Calculated properties

reaction Ru(chd)(CO)3* → Ru(CO)3* + chd* on Ru(10-15) precovered with 5.9 NH per nm², 1.69 nm² cell, chd: 1,3-cyclohexadiene by optB88-vdW//rev-vdW-DF2 (remark: the same calculation in rev-vdW-DF2 missed its lab check on clean surfaces' barriers; the layer rearranges into a higher form than its reference, and a lower one may exist; the search may have missed a lower arrangement of the layer; the clean surface was searched harder than the layer; DFT didn't follow the whole path; it binds differently on the clean surface; the clean surface's value is doubtful) → coverage-induced shift of the transition-state energy from its clean-surface value, both relative to the gas phase 1.79 eV